According to r2SCAN, Y2C3 (I-43d) has a density of 5.07 g/cm³, an energy above competing phases of 70 meV/atom, a cohesive energy of 6.61 eV/atom and a states at Fermi level of 0.24 per eV per atom. Measurements on Y2C3 (I-43d) find a density of 5.09 g/cm³ (Pu2C3 type, X-ray density; prepared at 70 kbar, 1300 C, X-ray diffraction).
According to r2SCAN, SnZn₂Si₂As₂Se (P-4m2) has a density of 4.75 g/cm³, an energy above competing phases of 108 meV/atom and a cohesive energy of 3.22 eV/atom.
According to r2SCAN, Ca₂MgC₃O₉ (P-3c1) has a density of 2.83 g/cm³, an energy above competing phases of 2 meV/atom and a cohesive energy of 5.98 eV/atom.
According to r2SCAN+rVV10, Ba2AgBi (Cmcm) has a density of 5.68 g/cm³, an energy above competing phases of 200 meV/atom, a cohesive energy of 3.18 eV/atom and a states at Fermi level of 0.48 per eV per atom.